Calculations on In2Ga3As5 in R3m with PET-OMat-S (machine-learned potential) yield a volume of 26.2 Å3/atom.